DFT results

GGA-PBEsol run on rutile phase of TiO2, (001) film with in-plane lattice parameters fixed to those of RhO2, P42/mnm symmetry, ideal rutile axes ordered a ≤ b (remark: the same calculation in r2SCAN+rVV10 missed its lab check; r2SCAN+rVV10 missed a lab check of how strain shifts anatase's soft mode; undoped rutile TiO2 comes out much too soft) finished: a-axis soft-mode frequency = 128 cm^-1, soft-mode frequency along the b axis = 128 cm^-1, ω_soft (E ∥ c) = 112 cm^-1, proportion of the ionic dielectric response along a arising from the soft phonon = 0.96, soft-mode fraction of the ionic dielectric tensor component ε_ion,bb = 0.96, proportion of the ionic dielectric response along c arising from the soft phonon = 1
r2SCAN+rVV10 run on Nb(110) with 0.8 Br per nm² on its terrace, etch step *NbBr + *Br → NbBr2(g) (the Nb is an adatom, and takes Br from the terrace), 1.23 nm² cell (remark: not checked against measurements; the open-shell product is less sure) finished: Ea,overall (largest rise from any state to a later one, incl. desorption) = 5.85 eV
r²SCAN run on Ru interstitial in a-Hf41Si11N48, relaxed from the largest voids, site-averaged (remark: not checked against measurements; a learned potential made the glass) finished: solution energy relative to bulk Ru = -0.18 eV
RPBE ΔSCF on r2SCAN+rVV10 geometries run on bare CoSi2(111) slab whose topmost trilayer is Si–Co–Si, Cl atom (bonded to Al) of intact adsorbed AlCl3, coverage = 0.91/nm2 (remark: not checked against measurements) finished: Cl 2p3/2 BE shift (after adding the work function of the surface without adsorbates, reference: Cl attached to Al in AlCl3 vapor) = -2.70 eV
DD-r2SCAN run on sinoite (Si2N2O), V_N, energetically preferred configuration in each charge state (remark: the same atoms are lower as another defect; the supercell may bias an open shell's anisotropy; not checked against measurements) finished: formation energy sensitivity to equibiaxial tensile strain in the (001) plane for the defect with charge 0, ∂E_form/∂ε = -42 meV/%, strain derivative of the defect formation energy under uniaxial tension along [100], charge state 0 = 9 meV/%
GGA-PBEsol run on hydroxylated (-111) face of monoclinic-phase HfO2 with singly coordinated OH at 2.3 nm⁻² and bridging OH at 2.3 nm⁻², band of the O-H stretch of OH bonded to two Hf (the lower in wavenumber of 2 such; one mode per cell) at the reacting site after the step O-HfCl3* + H2O → O-HfCl2(OH)* + HCl (earlier: HfCl4 binds at O-H and loses Cl as HCl), cell covering 1.3 square nanometres (remark: the product may have lower forms) finished: average length of the stretching bonds = 0.980 Å
rev-vdW-DF2 run on N(CH3)2-covered Al-terminated Al3Ta(110), 1.4 nm² of surface per periodic cell (remark: the surface itself rearranges; at best metastable in rev-vdW-DF2; a forced packing, past saturation; may be far too high, as forms that rebuild the surface were set aside) finished: work function Φ at 7.2 nm⁻² = 3.43 eV
PBE0-D3(BJ)//ωB97X-D3(BJ) run on unimolecular gas-phase decomposition of IrBr(CO) to IrBr + CO (remark: not checked against measurements) finished: bond dissociation energy at 0 K = 2.78 eV
r2SCAN+rVV10//rev-vdW-DF2 run on surface reaction CCHCH2CC* + O* ⟶ CCHCHCC* + OH* on the Ru(0001) slab (remark: not checked against measurements) finished: ΔE_rxn (species adsorbed separately) = 0.52 eV
r2SCAN+rVV10 run on α-cristobalite SiO2(101) slab with 4.9 surface NH2 sites per nm², reaction N-H* + InMe3 → N-InMe2* + CH4 (first ligand exchange), calculated in a cell of 1.63 square nanometers (remark: the surface is metastable, as it has a lower form) finished: TS bond length of the new H-C bond = 1.47 Å, TS bond length of the new In-N bond = 2.29 Å, TS bond length of the scissile N-H bond = 1.29 Å, TS bond length of the scissile In-C bond = 2.49 Å, lower bound on the imaginary frequency of the transition state = 1322 cm^-1
GGA-PBEsol run on AlN (space group P63mc), ordered alloy with B on 1 of 8 Al sites, wurtzite structure, neutral Al7BN8 cell of symmetry P3m1, in tension along [0001], other stresses relaxed (remark: past the peak, where the crystal may have given way) finished: σ_true at 10.3% tensile strain = 23.4 GPa
r²SCAN run on ScOs3B4 (space group Cmcm), r2SCAN structure, axes a < c < b finished: ballistic conductance per unit area across the (001) plane = 0.340 ×10¹⁵ S/m², ballistic conductance per unit area across the (100) plane = 0.311 ×10¹⁵ S/m², ballistic conductance per unit area across the (010) plane = 0.0690 ×10¹⁵ S/m², ballistic conductance per unit area across the (110) plane = 0.302 ×10¹⁵ S/m², ballistic conductance per unit area across the (101) plane = 0.317 ×10¹⁵ S/m², ballistic conductance per unit area across the (011) plane = 0.268 ×10¹⁵ S/m²
ωB97M-V//r2SCAN+rVV10 run on BH3/hydroxylated α-Al2O3(0001), bridging OH density 15.3 nm⁻², intact molecule, surface coverage 0.73 nm^-2 (remark: not checked against measurements; counts from the monomer, though the vapour can be largely dimers) finished: binding energy to the surface (negative if bound) = -1.62 eV
CCSD(T)//ωB97X-D3(BJ) run on gaseous CoMe(CO)2, name: dicarbonyl(methyl)cobalt (remark: not checked against measurements) finished: ionisation energy (vertical) = 8.33 eV, electron affinity at the fixed neutral geometry = 1.05 eV, adiabatic electron affinity = 1.58 eV, vertical detachment energy of the anion = 1.69 eV
rev-vdW-DF2 run on the reaction CCH2CH2CHCCH2CHC* → CCH2CH2CCCH2CHC* + H* on Ir(211) finished: dTS(C-H), breaking bond = 1.43 Å, imaginary frequency of the transition state (magnitude, rigid slab) = 670 cm^-1, total net Bader charge of the adsorbed species in the TS geometry = -0.89 e, ZPE correction to the forward barrier = -0.18 eV
CCSD(T)//ωB97X-D3(BJ) run on gas-phase dissociation Ti(OMe)3 → Ti(OMe)2 + OCH3 (remark: not checked against measurements) finished: bond dissociation energy at 0 K = 4.83 eV
rev-vdW-DF2 run on sublimation 1/2 Al2(NEt2)2(tBu)2Cl2(s) → AlC8ClH19N(g), molecular lattice, sp. gr. P-1, primitive-cell Z = 1, hypothetical packing borrowed from the Ga congener (remark: this method missed its lab check on differences between like compounds) finished: zero-point energy change on sublimation = -7.2 kJ/mol
ωB97M-V/SMD//B3LYP-D4 with no outer waters run on [CoCl2(OH)(H2O)3](aq), oct., spin mult. 1 (remark: a closed shell was kept, though an open one is lower) finished: HOMO level = -9.835 eV, orbital energy of the possibly diffuse LUMO = -0.520 eV, continuum solvation energy = -131.1 kJ/mol, electric dipole moment = 10.29 D
DFT-LDA run on P42/nmc-phase ZrO2 with 3.12% Ca cation substitution, charge-compensated by vacancies on 1.56% of O sites, plus uncompensated vacancies on another 1.56% of O sites, zero pressure, one Zr31CaO62 SQS (remark: not checked against measurements) finished: shortest pseudocubic lattice parameter = 5.036 Å, median of the three pseudocubic lattice parameters = 5.039 Å, pseudocubic long-axis length = 5.099 Å
transition-state theory on HSE06-D3(BJ)//r2SCAN+rVV10 run on Cu native-oxide surrogate, Cu2O(100) with 5.6 bridging OH per square nanometer, reaction O-H* + hexyne → O-(hexyne·H)* (hexyne = 3-hexyne), surface cell area 1.43 nm², p = 10 Pa (remark: r2SCAN+rVV10 missed its lab check on sticking probabilities; a lower path may exist) finished: log10 of the net turnover frequency in s⁻¹ at 150 °C, neglecting competing reactions = -15.2, log10 of the net turnover frequency in s⁻¹ at 250 °C, neglecting competing reactions = -12.5, log10 of the net turnover frequency in s⁻¹ at 350 °C, neglecting competing reactions = -10.7, log10 of the net turnover frequency in s⁻¹ at 450 °C, neglecting competing reactions = -9.4
HSE06 ΔSCF run on SiO2 on the polar faces of 4H-SiC (model 4), C atom (bonded to 3 C at 1.63 to 1.64 Å and 1 Cl at 1.79 Å; bonded to the added Cl; 0.9 Å into the 4H-SiC from the interface at the Si face (0001) of 4H-SiC) at a C dangling bond (backed by three C, a C on a Si site of the top layer) with added Cl (charge 0; at the interface at the Si face (0001) of 4H-SiC) in a stack (remark: atoms' shifts narrowly missed their lab check; one small model of the interface) finished: C 1s BE shift vs. the same atom without the defect = 1.36 eV
PBEsol on rescaled r2SCAN geometries run on TiSi2 (space group #70), isolated 1.07 nm thick (001) slab, axes chosen so that a < b < c, 5-atomic-layer slab, ordered oxygen overlayer on the upper surface, coverage 5.1 atoms nm⁻², 300 K, current in the [1-10] direction (remark: not checked against measurements) finished: ballistic conductance per unit width at E − EF = -0.2 eV = 5.29 G₀/nm, ballistic conductance per unit width at E − EF = -0.1 eV = 5.62 G₀/nm, ballistic conductance per unit width at E − EF = +0.1 eV = 5.28 G₀/nm, ballistic conductance per unit width at E − EF = +0.2 eV = 5.97 G₀/nm
PBE0-D3(BJ) on r2SCAN+rVV10 geometries run on Si30C10O55H30 supercell representing OSG (SiCOH) with 1 terminal methyl per 3 Si, reaction Si-O + HF → Si-F + H-O of one molecule with one Si-O bond, single typical site: bond length 1.62 Å, Si under attack with 4 O neighbors, departing O with 2 Si neighbors and a bond angle of 132° (remark: not checked against measurements; the glass is a bond-switching model) finished: energy of the pre-reaction complex relative to the gas-phase molecule and the bare glass = -0.39 eV
PBE0-D3(BJ)/SMD//B3LYP-D4 with no outer waters run on aqueous conversion of [Si(C2H4NO2)(OH)5]²⁻ (octahedral, singlet, ligand bound by 1 amine N) to [SiO2(C2H4NO2)(OH)]²⁻ (tetrahedral, singlet, ligand bound by 1 amine N), balanced by liquid water; ligand, in any protonation state: glycinate (remark: not checked against measurements) finished: change in standard Gibbs free energy at 25 °C = -0.1 kJ/mol